gas-phase reaction MnCp(CO)2(NCMe) → MnCp(CO)(NCMe) + CO, NCMe: acetonitrile / a collision-limit estimate on PBE0-D3(BJ) (remark: not checked against measurements) / log10 of an upper bound on the high-pressure rate constant in s⁻¹ (200 °C): 2.1 / log10 of an upper bound on the high-pressure rate constant in s⁻¹ (300 °C): 5.2 / log10 of an upper bound on the high-pressure rate constant in s⁻¹ (400 °C): 7.3
gaseous Ga(CF3)3, name: tris(trifluoromethyl)gallium / ωB97M-V//ωB97X-D3(BJ) / vertical ionization energy: 11.74 eV
nitrogen-on-oxygen substitutional defect in InGaZnO4 (amorphous, low density, 4.75 g/cm³), avg. over sites / HISS (remark: a learned potential made the glass; not checked against measurements, and a related check on crystals missed) / reaction energy of filling the O vacancy (negative if favourable) (from ½N2, charge 0 when empty and -1 when filled, Fermi level at the conduction band minimum): -0.01 eV
single Ta atom on a pristine 2D InSe sheet, one monolayer thick and freestanding / rev-vdW-DF2 on r2SCAN+rVV10 geometries (remark: the same calculation in r2SCAN+rVV10 missed its lab check; the atom pulls one of the sheet's from its place) / energy relative to the free atom (at the transition state for passing through): -3.75 eV
Si(001)-(2×1) surface terminated with hydrogen except at the reaction site, band of the rock of SiH2 bonded to Cl and Sn (one mode per cell) at the reacting site after the step SiH2Cl2(g) → SiH2Cl* + Cl* (at the two atoms of one dimer (bare Si and bare Sn)), 2.4 nm² surface cell / PBEsol (remark: the product may have lower forms) / harmonic wavenumber: 418 cm-1
aqueous hydrolysis of the silicon–nitrogen bond by H2O in silicon nitride modeled as the Si(NH2)(OH)2-N(SiH3)2 cluster, associative route in pure H₂O, 3 explicit waters in addition to the reactants / LC-ωPBE-D3(BJ)/SMD//B3LYP-D4 (remark: this method missed its lab check; in ωB97M-V/SMD it lies below a neighboring minimum, so is no barrier from that side) / Gibbs energy of the second transition state relative to the separated reactants (H transfer, 25 °C): 52.5 kJ/mol / Gibbs energy of the third transition state relative to the separated reactants (Si-N breaks and H transfer, 25 °C): 51.4 kJ/mol
a-HfO2 with a surface OH coverage of 6.7 per nm², reaction O-H* + HfCp(NMe2)3 → O-Hf(C5H5)(NMe2)2* + HNMe2 (HfCp(NMe2)3 = (cyclopentadienyl)tris(dimethylamido)hafnium) at a full inhibitor layer of butylamine (bound by BuNH2 + OH* → C4H10N* + H2O; 4.2 per nm²), less one molecule per cell,, surface cell area 1.19 nm² / rev-vdW-DF2//r2SCAN+rVV10 (remark: not checked against measurements; a surface atom is drawn up, over an unknown barrier; one patch of a glass that a learned potential made) / reaction energy (from the separated reactants to the adsorbed products): 0.04 eV
gaseous RuCpH(CO)2, name: dicarbonyl(cyclopentadienyl)hydridoruthenium / binary-encounter-Bethe (BEB) theory on Hartree-Fock orbitals with an ωB97M-V threshold (remark: not checked against measurements; Hartree-Fock's electronic state may differ from DFT's) / total electron-impact ionization cross section at 10 eV: 0.338 Å² / total electron-impact ionization cross section at 12 eV: 1.10 Å² / total electron-impact ionization cross section at 15 eV: 2.77 Å² / total electron-impact ionization cross section at 20 eV: 6.44 Å² / total electron-impact ionization cross section at 30 eV: 12.8 Å² / total electron-impact ionization cross section at 50 eV: 18.6 Å²
SiMe3(OMe) adsorbed on bare Rh(111), not dissociated, surface concentration 1.01E14 cm-2 / rev-vdW-DF2 (remark: the same calculation in r2SCAN+rVV10 missed its lab check) / adsorption energy (negative if bound): -0.75 eV
gas-phase reaction Ru(MeCp)(dmpd) → Ru(dmpd) + MeCp, dmpd: 2,4-dimethylpentadienyl / PBE0-D3(BJ) / shortest Ru-C distance to the leaving ligand in the reactant: 2.165 Å / longest Ru-C distance to the leaving ligand in the reactant: 2.233 Å / total Wiberg-Mayer bond order to the leaving ligand: 1.51 / Bader charge on the leaving ligand in the reactant: -0.28 e / electronic dissociation energy to unrelaxed fragments: 565 kJ/mol
gas-phase reaction BMe3(NH2Me) → BMe3 + MeNH2 / a collision-limit estimate on CCSD(T)//PBE0-D3(BJ) (remark: not checked against measurements) / log10 of an upper bound on the high-pressure rate constant in s⁻¹ (200 °C): 10.7 / log10 of an upper bound on the high-pressure rate constant in s⁻¹ (300 °C): 12.1 / log10 of an upper bound on the high-pressure rate constant in s⁻¹ (400 °C): 13.1
gas-phase dissociation NHiPr → iPr + NH, parent molecule: isopropylaminyl radical / r2SCAN-D4//ωB97X-D3(BJ) (remark: not checked against measurements) / bond dissociation energy at 0 K: 3.15 eV
Ge(100)-(2×1), with one OH and one H on each dimer, and every OH on the same side of the row, band of the bend of GeH bonded to three Ge (the higher in wavenumber of 2 such; one mode per cell) at the reacting site after the step O-H* + Hf(NMe2)4 → O-Hf(NMe2)3* + HNMe2, 1.3 nm² cell / PBEsol (remark: the product may have lower forms) / harmonic wavenumber: 526 cm-1
gas-phase dissociative ionization e⁻ + dmp → (CH3)2NCH2CHCH2⁺ + H + 2 e⁻, parent molecule: 3-dimethylaminopropyl radical / PBE0-D3(BJ)//ωB97X-D3(BJ) (remark: not checked against measurements) / thermochemical threshold energy at 0 K: 8.99 eV
gaseous silanol (SiH3(OH)), Si atom (bonded to 3 H and O), single molecule in vacuum / HSE06 ΔSCF on r2SCAN+rVV10 geometries / core-level Si 2p3/2 binding energy (from the vacuum level, calibrated to one measured line): 107.65 eV / core-level Si 2p3/2 binding-energy shift (relative to Si bonded to 4 H in gaseous SiH4): 0.55 eV
a-SiO2 with a surface OH coverage of 4.1 per nm², bis(ethylcyclopentadienyl)ruthenium adsorbed on a full inhibitor layer of butylphosphonic acid (bound by BuPO3H2 + OH* → PC4H10O3* + H2O; 3.4 per nm²), cell footprint 1.45 nm², gas pressure set to 10 Pa / transition-state theory on r2SCAN+rVV10 (remark: not checked against measurements; one patch of a glass that a learned potential made; the slab has a lower form; with estimated vibrations) / log10 of the equilibrium fractional coverage by the intact molecule, ignoring reactions (250 °C): -7.8
(100) face of β-ZrF4, top Zr atom (originally bonded to 6 F) carrying 3 OiPr (the surface has 3 F fewer), 1.54 nm² supercell / r2SCAN+rVV10 (remark: a state may be metastable) / Bader charge of the Zr atom: 2.72 e / total Bader charge of the ligands: -1.67 e / outward displacement of the Zr atom: 0.19 Å / length of the Zr atom's shortest bond to the surface: 2.21 Å / number of the Zr atom's remaining bonds to the surface: 4
amorphous Si3N4 with 4.3 NH2 and 4.3 NH per nm², (tert-butyl)phosphine adsorbed, 1.16 nm² cell / transition-state theory on optB88-vdW//r2SCAN+rVV10 (remark: not checked against measurements; one patch of a glass that a learned potential made; the slab has a lower form) / Arrhenius activation energy of molecular desorption (250 °C): 0.52 eV / log10 of the rate constant of molecular desorption in s⁻¹ (150 °C): 10.0 / log10 of the rate constant of molecular desorption in s⁻¹ (250 °C): 11.2 / log10 of the rate constant of molecular desorption in s⁻¹ (350 °C): 12.0 / log10 of the rate constant of molecular desorption in s⁻¹ (450 °C): 12.6
PH3 adsorbed on Ru(0001), with a quarter layer of O in hcp hollows (2×2), coverage 0.99 per nm², intact / vdW-DF2 (remark: not checked against measurements; at best metastable, as a reacted form is lower in r2SCAN+rVV10) / adsorption energy (negative if bound): -1.29 eV
solid C11H23ClGeN2 (SMILES CC(C)[N]1C(C(C)(C)C)=[N+](C(C)C)[Ge-]1[Cl]), molecular crystal, space group C2/c, 4 formula units per primitive cell, an ordered model of a disordered crystal / rev-vdW-DF2 (remark: this method missed its lab check on differences between like compounds; this functional's sublimation energies depend on the pseudopotentials) / static sublimation energy (no vibrations): 108.6 kJ/mol / sublimation enthalpy at 298 K (estimated as the static energy minus 2RT): 103.7 kJ/mol / energy to separate the crystal into unrelaxed molecules: 113.4 kJ/mol / energy change of a free molecule on relaxing from its shape in the crystal: -4.8 kJ/mol
Si-rich a-SiN:H with 13 at.% H (Si52N56H16 model), reaction Si-H + HF → Si-F + H2 of one molecule with one Si-H bond, at one 1.48 Å bond picked as typical, with the attacked Si bonded to 1 H and 3 N, and the leaving H to 1 Si, at the transition state / r2SCAN+rVV10 (remark: the glass is a bond-switching model) / imaginary wavenumber with the rest of the glass held still: 719 cm-1 / distance from the attacked Si to the leaving H: 1.67 Å / distance from the attacked Si to the molecule's F: 2.11 Å / distance from the molecule's F to the transferred H: 1.14 Å / distance from the leaving H to the transferred H: 1.01 Å
Al3Ti(110)-Al surface carrying an atomic Ti adlayer, supercell area of 1.4 nm² / optB88-vdW//rev-vdW-DF2 (remark: not checked against measurements; lies above a mixture of thinner and denser layers in rev-vdW-DF2) / mean formation energy per adsorbate (5.7 per nm², against Ti(s)): 0.51 eV / mean formation energy per adsorbate (8.6 per nm², against Ti(s)): 0.36 eV
gaseous Al(tBu)3⁻, doublet, anion of: tris(tert-butyl)aluminium / ωB97X-D3(BJ) / Al-C distance (center to ligand): 2.066 Å / C-Al-C angle: 112 degrees
GaBr3(C2H4) → GaBr3 + C2H4 (gas phase) / r2SCAN-D4//ωB97X-D3(BJ) (remark: not checked against measurements) / bond dissociation energy at 0 K: 0.41 eV
freestanding (111)-oriented Hf0.5Zr0.5O2 thin film 8 cation layers thick, cut from the ferroelectric orthorhombic Pca2_1 phase, polarization along c, alternating Hf and Zr planes, 1 F⁻ adsorbed on the positive surface and as many O replaced by F on the negative surface per 45 Å² cell / r2SCAN+rVV10 (remark: not checked against measurements) / change from the bulk in the spacing between cation layers 7 and 8 (counted from the polarization's positive face): -0.4 %
Mo3Si (110) surface [Pm-3n, cubic], outer planes as cut: Mo2/Mo2/Mo2/Si2 at depths of 0.0/0.9/1.7/2.6 Å / rev-vdW-DF2 (remark: not checked against measurements) / surface energy (at mid-range chemical potentials): 3.60 J/m² / surface energy (Si-poor limit): 3.49 J/m² / surface energy (Si-rich limit): 3.72 J/m²
argon–calcium neutral-atom pair in isolation, lowest unrestricted SCF solution located / scalar-relativistic r2SCAN / net number of unpaired spins (0.25 Å apart): 2 / net number of unpaired spins (0.3 Å apart): 2 / net number of unpaired spins (0.35 Å apart): 0.00 / net number of unpaired spins (0.4 Å apart): 0.00 / net number of unpaired spins (0.45 Å apart): 0.00 / net number of unpaired spins (0.6 Å apart): 4
Ir [Fm-3m, cubic], S–vacancy complex, S at a site neighboring 8 Ir / RPBE on rescaled r2SCAN geometries (remark: not checked against measurements; the small cell strains the interstitial, raising its energy) / binding energy of interstitial S to the vacancy (positive if they attract, without zero-point energy): 3.87 eV / binding energy of interstitial S to the vacancy (positive if they attract, with zero-point energy from r2SCAN): 3.91 eV
Ta9Ni2S6 [P-62m, hexagonal], r2SCAN lattice parameters and atomic positions / HSE06 + Boltzmann transport with a constant mean free path (remark: not checked against measurements) / transverse orbital magnetoresistance Δρ/ρ (averaged over three axes, with field times mean free path at 100 T nm): 3.0 % / transverse orbital magnetoresistance Δρ/ρ (averaged over three axes, with field times mean free path at 1000 T nm): 73 % / longitudinal orbital magnetoresistance Δρ/ρ (averaged over three axes, with field times mean free path at 100 T nm): 0.94 % / longitudinal orbital magnetoresistance Δρ/ρ (averaged over three axes, with field times mean free path at 1000 T nm): 13 %
amorphous In-Ga-O with In:Ga = 2:1, In atom (bonded to 6 O at 2.11 to 2.49 Å), defect-free quenched configuration #1 / r2SCAN with semicore states (remark: such values missed their lab check, which had only other elements; a learned potential made the glass; the sign means little, as η is near 1) / quadrupole coupling C_Q of ¹¹⁵In: -199 MHz
B in place of one Rh atom 2.3 Å below the Al/Rh-terminated RhAl(110) surface, B relaxes off the site / BEEF-vdW on rescaled rev-vdW-DF2 geometries (remark: the same calculation in rev-vdW-DF2 missed its lab check on pure metals) / substitution energy (B taken from gaseous BH3 minus 3/2 H2, Rh returned to solid Rh): 2.70 eV / segregation energy (from the like site 4.3 Å deep, negative if this site is favored): -1.00 eV
amorphous multicomponent oxide with In, Ga and Zn cations in a mole ratio of 2:1:1, Ga atom (neighbours O at 1.82, 1.88 and 1.88 Å; H at 1.64 Å; nearest metal Zn at 3.06 Å; 1.64 Å from the defect) at an O vacancy holding one H (charge +1; as H on metal; the missing O was bonded to 1 In, 1 Ga and 1 Zn; nearest metals Ga at 1.7 Å, Zn at 2.1 Å, In at 2.1 Å, In at 3.6 Å and In at 3.8 Å) / r2SCAN ΔSCF (remark: not checked against measurements; a learned potential made the glass; without the cell's charged background, about 0.2 eV higher per unit of positive charge) / core-level Ga 2p binding-energy shift (relative to its element's mean in the defect-free film): 0.19 eV